First-principles data

orthorhombic As1 Cd1 Sb1 Sr2 in Cmc2<sub>1</sub>, Sn replacing Sb (Sn<sub>Sb</sub>), on 1 of 6 sublattice sites by HSE → theoretical maximum gap around the Fermi energy 0.483 eV, theoretical energy separation between the highest filled and lowest empty states 0.000 eV
hexagonal Cu1 Sb2 Zr6 in P-62m by HSE → near-Fermi-level density of states (DOS, window half-width ≈ 0.4 eV) 0.583 states/eV per atom
tetragonal lead(IV) oxide (PbO<sub>2</sub>) in I4/m, (110) face, film 15.9 angstroms in thickness by r²SCAN → CBM depth below vacuum 7.15 eV
tetragonal Ni1 Pt2 W1 in I4/mmm, (100) face, film 3.8 angstroms in thickness by r²SCAN → near-Fermi-level density of states (DOS, window half-width ≈ 0.2 eV) 1.212 states/eV per atom
RhCoZnAl in F-43m, (110) surface, 6.2 Å film by GGA-PBEsol → net spin moment 0.17 μB/atom
tetragonal Rh2 Ru1 in I4/mmm by HSE (remark: doubtful: it includes the strain energy of another functional's geometry) → formation energy from the elements 0.00 eV atom⁻¹
cubic Hf2 Mo1 Pd1 in Fm-3m, neutral Pd vacancy (V<sub>Pd</sub>), 32-atom cell, chemical potentials of the pure elements by r2SCAN+SOC (remark: doubtful: it includes the strain energy of another functional's geometry) → formation enthalpy 3.39 eV
C54 titanium digermanide, (110) face, film 6.5 angstroms in thickness by r²SCAN → work function φ 4.62 eV
tetragonal Ba1 Pd1 Si3 in I4mm, (100) face, film 8.7 angstroms in thickness by MS-PBEl (remark: doubtful: it includes the strain energy of another functional's geometry) → surface energy σ 0.72 J/m²
InSb4Te7 in P-3m1 by r2SCAN+D3(BJ) → near-Fermi-level density of states (DOS, window half-width ≈ 0.4 eV) 0.232 states/eV per atom
Sc2Rh5ZnB2 in P4/mbm, neutral B-on-Zn antisite, 40-atom cell, from the pure elements by HSE (remark: doubtful: it includes the strain energy of another functional's geometry) → formation enthalpy 1.44 eV
Y2Mg3SiGe in P-1 by GGA-PBEsol → near-Fermi-level density of states (DOS, window half-width ≈ 0.4 eV) 0.490 states/eV per atom, excess enthalpy over a mechanical mixture of C2/m Y<sub>2</sub>Mg<sub>3</sub>Si<sub>2</sub> and C2/m Y<sub>2</sub>Mg<sub>3</sub>Ge<sub>2</sub> 2.397 meV per atom
trigonal Ge1 S1 Se3 Sn1 in P3m1 by r2SCANh → theoretical maximum gap around the Fermi energy 0.616 eV, theoretical energy separation between the highest filled and lowest empty states 0.616 eV
tetragonal La2 Mg1 Pt2 in P4/mbm by HSE (remark: doubtful: it includes the strain energy of another functional's geometry) → formation energy from the elements -1.08 eV atom⁻¹
monoclinic Hf1 Se4 Te1 in P2/m, two-dimensional crystal, 3L by HSE06+D3(BJ) → theoretical VBM–CBM gap 1.34 eV
tetragonal Ge1 Sc2 Se4 in I4<sub>1</sub>/amd, Al replacing Ge (Al<sub>Ge</sub>), on 1 of 4 sublattice sites by HSE (remark: doubtful: it includes the strain energy of another functional's geometry) → ΔE<sub>sub</sub> -1.08 eV
tetragonal Ag2 Al2 Co1 in I4mm, Cd replacing Al (Cd<sub>Al</sub>) (12-fold site), on 1 of 10 sublattice sites by GGA-PBEsol → ΔE<sub>sub</sub> 0.15 eV
H2 O6 P2 Zr1, F replacing O (F<sub>O</sub>) in a sheet, on 1 of 18 sublattice sites by GGA-PBEsol → ΔE<sub>sub</sub> 2.54 eV
tetragonal Fe2 Os1 Ru1 Sn2 Zr2 in P-42m by r2SCAN+rVV10 → excess enthalpy over a mechanical mixture of P-43m ZrRuFeSn and P-43m ZrOsFeSn -1.647 meV per atom
cubic titanium orthosilicate (TiSiO<sub>4</sub>) in F-43m, neutral Li in an interstitial position (Li<sub>i</sub>), calculated in a cell of 24 atoms by LDA+U → theoretical maximum gap around the Fermi energy 4.175 eV, theoretical energy separation between the highest filled and lowest empty states 0.000 eV
MgHgS2 in Pmc21, (010) surface, 14.0 Å film by GGA-PBEsol → ionization potential (IP) 6.26 eV
monoclinic Cd2 Mg1 O4 Zn1 in Cm, La replacing Mg (La<sub>Mg</sub>) (site 1 of 2), on 1 of 4 sublattice sites by PBEsol+D3(BJ) → theoretical maximum gap around the Fermi energy 0.553 eV, theoretical energy separation between the highest filled and lowest empty states 0.000 eV
Cu1 Ta1, (101)-oriented slab, roughly 10 Å in thickness, a {221} face of the cubic parent, outermost copper substituted with silver by HSE → work function φ 4.49 eV
Y4GaScN6 in C2/m by BEEF-vdW → theoretical VBM–CBM gap 0.66 eV